formula	symmetry	system	method	result
Mn3Rh	Pm-3m	(001)-plane biaxial strain: +2.25%	LDA (VWN)	net moment 0.00 μB/atom
PtAu5	Cmmm	(100)-plane biaxial strain: -3.6%	EAM (force field)	volume 17.3 Å³/atom